DFT results

We ran LDA on orthorhombic Co2Sc2Si(100) surface (space group Immm) (5.6 Å thin film) and found that its electronic density of states near the Fermi level (within about 0.2 eV) is 0.914 states/eV per atom. We ran optB88-vdW on rhombohedral Pb3Ba(0001) surface (space group R-3m) (22.6 Å thin film) and found that its electronic density of states near the Fermi level (within about 0.2 eV) is 0.485 states/eV per atom. We ran HSE06 on a (100) film of AgIn (about 13 Å thick (on the ordered crystal's own axes), with Bi for the outermost In) and found that its electronic density of states near the Fermi level (within about 0.2 eV) is 0.276 states/eV per atom. When orthorhombic Co3MnB2(110) surface (space group Fmm2) (7.2 Å thin film) is calculated with GGA-PBEsol, the electronic density of states near the Fermi level (within about 0.2 eV) is 0.842 states/eV per atom, the DOS spin polarization near EF is -14.41 % and the maximum local spin moment is 3.031 μB. When the (110) surface of Pd4Cu (space group I4/mmm) (5.8 Å film) is calculated with r²SCAN (remark: doubtful), the electronic density of states near the Fermi level (within about 0.2 eV) is 1.637 states/eV per atom. We ran GGA-PBEsol on a (110)-oriented film of Al2Pd (~15 Å thick, outermost Al replaced by Si) and found that its electronic density of states near the Fermi level (within about 0.2 eV) is 0.473 states/eV per atom. When orthorhombic NbHf2TiO8(100) surface (space group Cmmm) (10.1 Å thin film) is calculated with r²SCAN, the electronic density of states near the Fermi level (within about 0.2 eV) is 0.142 states/eV per atom, the DOS spin polarization near EF is 99.06 % and the maximum local spin moment is 0.721 μB. We ran GGA-PBEsol on orthorhombic CuIrMg3 (space group Cmcm) and found that its electronic density of states near the Fermi level (within about 0.2 eV) is 0.410 states/eV per atom.